DFT results

| formula | space group | system | functional | defect formation enthalpy ΔH_f [eV] |
|---|---|---|---|---|
| TiAgAl2 | P4/mmm | Ti_Al^0, 32-atom cell, chemical potentials of the pure elements | PET-OMat-S (machine-learned potential) | 0.47 |